Simulation summary

| Crystal | Case | Functional | Remark | Nearest-neighbour H–O distance, charge state +1 [Å] | Nearest-neighbour H–Hf distance, charge state -1 [Å] |
|---|---|---|---|---|---|
| t-hafnium(IV) oxide | Hᵢ center | DD-RSH-CAM | this charge state isn't settled | 0.99 | 2.24 |